r2SCAN gives the (1 1 1) surface of NaCu5V2O12 [Pn-3, no. 201] a surface energy σ of 0.87 J/m².
r2SCAN+rVV10 gives the (2 1 1) surface of K2PbSnBr2Cl4 [P21/c, no. 14] a surface energy σ of 0.23 J/m².
r2SCAN gives TlCuGaO4 [P21/m, no. 11] a compression modulus of 153 GPa.
HSE06 gives Si2O3Cl2 [I213, no. 199] a calculated direct band gap of 7.41 eV.